First-principles data

* Ga-Zn-O in the amorphous phase (Ga:Zn at. ratio 1:1), Ga atom (bonded to 4 O; 2.65 Å from the defect) at interstitial H (charge +1; as a hydroxyl; nearest metals Zn at 2.2 Å, Zn at 2.5 Å, Ga at 2.7 Å, Zn at 2.7 Å and Ga at 2.8 Å): DFT-r2SCAN (remark: not checked against measurements; a learned potential made the glass; includes a lasting rearrangement of the glass; without the cell's charged background, about 0.2 eV higher per unit of positive charge; with the core hole its sign may differ) initial-state Ga 1s core-level shift (CLS) from the mean Ga binding energy in the defect-free film 0.24 eV, Ga 1s binding energy shift in the initial-state approximation, relative to the same atom without the defect 0.42 eV
* Ni₂Si (No. 62), interstitial helium (Heᵢ) diffusion: r²SCAN+rVV10 on rescaled r²SCAN geometries (remark: not checked against measurements; an unconverged hop may be higher) diffusion barrier along [010] without ZPE correction 0.38 eV, ZPE-corrected migration barrier in the [010] direction (ZPE from r2SCAN) 0.33 eV
* amorphous In-Ga-Zn oxide (In:Ga:Zn = 2:3:1), O atom (bonded to 1 In and 2 Ga; 3.48 Å from the defect) at interstitial H (charge +1; as a hydroxyl; nearest metals In at 2.5 Å, In at 2.6 Å, In at 2.8 Å, In at 2.9 Å and Ga at 3.1 Å): DFT-r2SCAN (remark: not checked against measurements; a learned potential made the glass; without the cell's charged background, about 0.2 eV higher per unit of positive charge; with the core hole its sign may differ) initial-state O 1s core-level shift (CLS) from the mean O binding energy in the defect-free film -0.25 eV, O 1s binding energy shift in the initial-state approximation, relative to the same atom without the defect 0.25 eV
* Rh(CH₂CHCH₂)(CO) + H₂S → RhH(CH₂CHCH₂)(SH)(CO) (gas phase, oxidative addition): transition-state theory with Eckart tunneling on PW6B95-D3(BJ)//ωB97X-D3(BJ) (remark: the same calculation in ωB97M-V missed its lab check on rates; in ωB97M-V at 300 °C it's limited by collisions, so only an upper bound; part of the path wasn't followed, so the barrier may be higher; overstated, as the saddle lies below the reactants; may be far slower at low pressure) log₁₀[k_∞(100 °C)/(cm³ molec⁻¹ s⁻¹)] -9.4, log₁₀[k_∞(200 °C)/(cm³ molec⁻¹ s⁻¹)] -9.3, log₁₀[k_∞(300 °C)/(cm³ molec⁻¹ s⁻¹)] -9.3, log₁₀[k_∞(400 °C)/(cm³ molec⁻¹ s⁻¹)] -9.3
* β-Si₃N₄(0001) surface terminated with 6.0 NH₂ and 6.0 NH per nm², band of the C-C stretch of CH bonded to two C and Ru (mixed with the bend of CH bonded to two C and Ru; the higher in wavenumber of 2 such; one mode per cell) at the reacting site after the step Ru(chd)(CO)3 → Ru(chd)(CO)2* + CO (chd = 1,3-cyclohexadiene), 1.5 nm² cell: rev-vdW-DF2 (remark: the product may have lower forms) avg. bond length (stretching bonds) 1.429 angstrom
* cubic GaAs, complex formed by nitrogen substituting for arsenic and oxygen substituting for arsenic, charge +1, Cs symmetry, local vibrational mode: the 2nd highest of 6: DFT-r2SCAN harmonic wavenumber 434 cm^-1, vibrational wavenumber in the harmonic approximation using a cell with 64 sites and a single k point 437 cm^-1, harmonic frequency ω with nitrogen-15 substituted for the defect's nitrogen-14 atom 421 cm^-1
* iPr-amd* + HCOOH* → HiPr-amd* + HCOO* on the Co(0001) surface, HiPr-amd: N,N'-diisopropylacetamidine, iPr-amd: N,N'-diisopropylacetamidinate: RPBE//rev-vdW-DF2 transition-state energy relative to the separately adsorbed reactants 0.69 eV
* HfO2 (Pca21), La on Hf's site next to La on Hf's site, charge -1, spin 1/2, about C1 symmetry, nucleus: O with 3 Hf at 2.13 to 2.23 Å and 1 O at 2.25 Å, with the most spin: DFT-HSE06 (remark: this charge is never the stable one; the defect's images may have set the spin's place; the electron may be partly the host's own) ¹⁷O hyperfine coupling (A_xx + A_yy + A_zz)/3 -60.4 MHz, uniaxial hyperfine constant b of the oxygen-17 nucleus (A∥ = a + 2b) -85.4 MHz, ¹⁷O NQCC -7.94 MHz, η 0.09, Voronoi atomic spin population ρ 0.531 electrons, s-projected spin magnetization within the atom's PAW sphere 0.011 electrons
* Mg_Si defect 2.1 Å beneath the Sc-terminated (010) surface of ScSi, axes c < a < b: BEEF-vdW on rescaled rev-vdW-DF2 geometries (remark: the same calculation in rev-vdW-DF2 missed its lab check on pure metals) E_f(Mg_Si) with respect to solid Mg and Si 2.19 eV, energy of segregation from the corresponding site 5.4 Å deep to this site (negative if favorable) -0.20 eV
* Sc_Mo defect 4.1 Å beneath the Si-terminated (110) surface of Mo₃Si: rev-vdW-DF2 height of the scandium atom over the uppermost atoms of the pristine surface -4.06 angstrom, off-centre displacement of the scandium atom 0.03 angstrom, distance between Sc and the closest Mo atom 2.48 angstrom, distance between Sc and the closest Si atom 2.74 angstrom, Bader effective charge of Sc 1.17 e, maximum displacement of the host atoms 0.06 angstrom
* C_i in the amorphous HfO₂ plus amorphous SiO₂ stack between TiN(001) electrodes, with an excess O areal density of 1.7 nm⁻², in the electrode's outer plane at interface 1 (with the amorphous HfO2), 8.6×10¹³ per cm²: DFT-HSE06 (remark: one site in one model; includes a wider rearrangement of the stack; not checked against measurements) formation energy at the electrode's Fermi level (against graphite) 1.21 eV
* wurtzite AlN (P63mc), O on N's site, net spin 1 μB at charge 0 and 0 μB at charge -1: HISS + one-dimensional multiphonon theory with HSE06 coupling (remark: one charge is never the lowest (negative U); one vibration describes it poorly; such values missed their lab check badly, and real capture can be far faster) electron trapping cross-section at room temperature, direct multiphonon mechanism, trap charge 0 before capture 6.6e-15 cm²
* pristine α-Al₂O₃(0001), gain peak (mostly the rock of CH3 bonded to N; the 3rd highest in wavenumber of 4 such) in the infrared difference spectrum (after less before, reacting groups only, field normal to the surface, 20 cm-1 line width) of the step SiMe2(NMe2)2 → SiMe2(NMe2)* + NMe2*, 1.4 nm² cell: r²SCAN+rVV10 (remark: such values missed their lab check in r2SCAN+rVV10; other bonds also changed, which the equation doesn't show; the product may have lower forms) harmonic wavenumber 1195 cm^-1
* gaseous ZnEt2, name: diethylzinc (DEZ): binary-encounter-Bethe (BEB) theory on G0W0 levels//ωB97X-D3(BJ) (remark: this method missed its lab check) total electron-impact ionization cross section at the peak 15.6 Å²
* bare Cu2O(111), C atom (bonded to H and 2 C; one of 3 alike) of intact adsorbed pyridine, coverage 0.81 per nm²: r²SCAN ΔSCF on r²SCAN+rVV10 geometries (remark: its lab check passed, but had no case like this; another termination may be more stable; the surface is metastable, as it has a lower form; includes a rearrangement of the slab; less sure, as electrons probably drifted into a level that the hole pulls down) C 1s core ionization energy (relative to the vacuum level of the surface with no adsorbate, calibrated using one experimental peak) 290.80 eV
* In-Ga-O in the amorphous phase (In:Ga at. ratio 1:5), Ga atom (neighbours O at 1.88, 1.91, 1.94, 1.95 and 2.04 Å; nearest metal Ga at 3.13 Å), defect-free, quenched sample 3: DFT-r2SCAN (remark: not checked against measurements; a learned potential made the glass) initial-state Ga 1s core-level shift (CLS) from the mean Ga binding energy in the defect-free film 0.01 eV